Computed values

formula & system & functional & remark & initial-state chemical shift of the O 1s binding energy from its mean in the defect-free film [eV] & initial-state contribution to the O 1s binding energy shift, referenced to the same atom with no defect present [eV] \\
\hline
amorphous In-Ga-Zn oxide (In:Ga:Zn = 3:1:1) & O atom (bonded to 3 In and 1 Zn; 3.36 Å from the defect) at an O vacancy holding one H (charge -1; as H on metal; the missing O was bonded to 2 In and 2 Zn; nearest metals Zn at 1.9 Å, In at 2.2 Å, In at 2.3 Å, Zn at 2.3 Å and Zn at 3.0 Å) & DFT-r2SCAN & not checked against measurements; a learned potential made the glass; it may ionize in a larger cell; metals trap two of the electrons, and in HSE06 such forms are almost never as stable as charge +1; without the cell's charged background, about 0.2 eV higher per unit of positive charge; with the core hole its sign may differ & 0.13 & 0.23 \\
a-InGaO (In:Ga = 1:1) & O atom (bonded to 2 In and 1 Ga; 2.58 Å from the defect) at an O vacancy with one H 3.4 Å away (charge -1; as H on metal; the missing O was bonded to 3 In and 1 Ga; the metals nearest to the vacant site are In at 1.5 Å, In at 2.0 Å, Ga at 2.2 Å, In at 3.3 Å and Ga at 3.6 Å) & DFT-r2SCAN & not checked against measurements; a learned potential made the glass; metals trap two of the electrons, and in HSE06 such forms are almost never as stable as charge +1; without the cell's charged background, about 0.2 eV higher per unit of positive charge; with the core hole its sign may differ & -0.04 & 0.23 \\
a-InGaO (In:Ga = 1:5) & O atom (bonded to 1 In and 2 Ga; 3.49 Å from the defect) at an O vacancy holding one H (charge -1; as H on metal; the missing O was bonded to 1 In and 2 Ga; nearest metals Ga at 1.6 Å, In at 1.7 Å, Ga at 2.2 Å, Ga at 3.3 Å and In at 3.4 Å) & DFT-r2SCAN & not checked against measurements; a learned potential made the glass; metals trap two of the electrons, and in HSE06 such forms are almost never as stable as charge +1; includes a lasting rearrangement of the glass; without the cell's charged background, about 0.2 eV higher per unit of positive charge; with the core hole its sign may differ & -0.53 & -0.25 \\
a-InGaO (In:Ga = 1:2) & O atom (bonded to 4 Ga; 3.25 Å from the defect) at an O vacancy holding one H (charge +1; as H on metal; the missing O was bonded to 1 In and 2 Ga; nearest metals Ga at 1.9 Å, In at 2.2 Å, Ga at 2.3 Å, Ga at 3.1 Å and Ga at 3.7 Å) & DFT-r2SCAN & not checked against measurements; a learned potential made the glass; without the cell's charged background, about 0.2 eV higher per unit of positive charge; with the core hole its sign may differ & 1.01 & 0.09 \\
amorphous multicomponent oxide with In, Ga and Zn cations in a mole ratio of 1:1:2 & O atom (bonded to 1 In, 2 Ga and 1 Zn; 3.74 Å from the defect) at an O vacancy holding one H (charge -1; as H on metal; the missing O was bonded to 1 In, 1 Ga and 2 Zn; nearest metals In at 1.6 Å, Ga at 1.6 Å, Zn at 2.5 Å, Ga at 2.9 Å and Zn at 2.9 Å) & DFT-r2SCAN & not checked against measurements; a learned potential made the glass; metals trap two of the electrons, and in HSE06 such forms are almost never as stable as charge +1; without the cell's charged background, about 0.2 eV higher per unit of positive charge; with the core hole its sign may differ & -0.16 & -0.30 \\
low-density a-InGaZnO4 model with ρ = 4.75 g·cm⁻³ & O atom (bonded to 1 In and 3 Zn; 3.64 Å from the defect) at interstitial H (charge +1; as a hydroxyl; nearest metals Ga at 2.4 Å, Zn at 2.6 Å, In at 2.7 Å, Ga at 3.2 Å and Zn at 3.3 Å) & DFT-r2SCAN & not checked against measurements; a learned potential made the glass; includes a lasting rearrangement of the glass; without the cell's charged background, about 0.2 eV higher per unit of positive charge; with the core hole its sign may differ & 0.61 & -0.15 \\